Computed values

Crystal & System & Functional & Remark & Result \\
\hline
Cu2 cluster on a (101)-oriented α-cristobalite SiO2 substrate with a surface density of 4.9 Si-H/nm² & most stable of the structures adsorbed flat & r2SCAN+rVV10 & - & minimum Cu-Cu interatomic distance in the cluster 2.23 Å; shortest adsorbate–H(surface) distance 1.59 Å; cluster charge by Bader (QTAIM) partitioning -0.03 e; total Hirshfeld spin moment of the cluster 0.0 μB; cluster/support interaction energy with the isolated cluster kept at its adsorbed geometry (positive for attraction) 1.10 eV \\
the gas-phase silylation Rh(CH2CHCH2)(CO)2 + SiH4 → Rh(SiH3)(CO)2 + CH3CHCH2 & - & ωB97M-V//ωB97X-D3(BJ) & not checked against measurements & enthalpy change from reactants to products at 298 K 55.7 kJ/mol; reaction free energy ΔG at 100 °C and 1 bar 36.6 kJ/mol; reaction free energy ΔG at 200 °C and 1 bar 31.7 kJ/mol; reaction free energy ΔG at 300 °C and 1 bar 26.9 kJ/mol; reaction free energy ΔG at 400 °C and 1 bar 22.1 kJ/mol \\
bare amorphous Al2O3 substrate & surface Al atom (bonded to 3 O, and to F of the adsorbate; 0.6 Å below the adsorbate-free surface's top heavy atom) beside reacted HF (split into F (on Al) and H (on O)), coverage 0.90 × 10¹⁴ cm⁻² & HSE06 ΔSCF on r2SCAN+rVV10 geometries & its lab check passed, but had no case like this; one small patch, and a learned potential made the glass; other products may be lower & Al 2p3/2 chemical shift referenced to the substrate's own Al 2p3/2 line 0.46 eV \\
dissociation of adsorbed SiF3I into SiF2I* and F* on Si-terminated t-WSi2(112) (tetragonal) & - & RPBE//rev-vdW-DF2 & not checked against measurements & reaction energy E_rxn, non-interacting separate adsorbates -1.11 eV \\